compound  symmetry  case  functional  remark  total magnetic moment per atom [Bohr magnetons per atom]  measured
hexagonal RhCo intermetallic  P-6m2  -  revPBE  -  1.26  -
cubic iron silicide Fe3Si  Fm-3m  -  GGA-PBE  -  1.22  saturation moment per atom 1.15 μB (D0_3, polycrystal, 300 K, MPMS magnetometry)
Ni  -  -  GGA-PBE  doubtful  0.60  saturation moment per atom 0.6 μB (fcc)
(1 0 0)-oriented rutile O2V surface  -  4.5 Å thick film  PW91  -  0.33  -
Cs2MnF6  Fm-3m  -  r²SCAN  -  0.33  -
Fe2CoPt  Immm  (010) surface, 6.4 Å film  LDA  -  1.96  -
MnCo2Si  -  (110) film, about 8 Å thick, with Ni for the outermost Co  GGA-PBEsol  -  1.12  -
hexagonal Fe3Mn3PSb2  P-6  -  GGA-PBEsol  doubtful: it relaxed to a cell whose proportions differ from the given one's by over 8%  1.35  -
monoclinic cadmium iron bromide CdFeBr4  C2/m  ultrathin sheet, 1-layer  HSE06  -  0.67  -
CaRuO3  I4/mcm  -  GGA-PBEsol  -  0.07  -
(1 0 0)-oriented orthorhombic chromium tantalum oxide CrTaO4 surface  Cmmm  12.9 Å thick film  vdW-DF-C09  -  0.48  -
VFe3N  P4/mmm  -  r²SCAN  doubtful  1.18  -
(0 0 1)-oriented monoclinic nickel tungsten oxide NiWO4 surface  P2/c  7.4 Å thick film  PBE+U  -  0.33  -
orthorhombic Fe2CoNi intermetallic  Pmmm  (1 1 0) facet, 8.2 Å thick film  GGA-PBEsol  -  1.95  -
trigonal AsCrInO6  P312  -  GGA-PBEsol  -  0.22  -
CoFe intermetallic  -  film, in (010) orientation,, thickness ≈ 10 Å, indexed as {110} in the underlying cubic cell, W substituted for the outermost Fe  LDA  -  1.22  -
cubic vanadium nickel silicide VNiSi  F-43m  -  LDA  -  0.29  -
(1 1 0)-oriented CsCl-type MnNi surface  -  4.1 Å thick film  GGA-PBE  -  2.22  -
monoclinic Co2AgPd intermetallic  P2/m  -  GGA-PBE  -  0.96  -
orthorhombic vanadium manganese boride VMnB2  Amm2  -  GGA-PBE  -  0.36  -
Fe  -  film, in (001) orientation,, thickness t ≈ 10 Å  GGA-PBEsol  -  2.54  -
hexagonal ordered FeSn0.5Si0.5  P-6m2  -  LAK  -  1.10  -
(0 0 1)-oriented rock-salt GdSb surface  -  15.3 Å thick film  GGA-PBEsol  -  3.50  -
orthorhombic WMn intermetallic  Cmmm  (0 1 0) facet, 6.4 Å thick film  GGA-PBEsol  -  0.54  -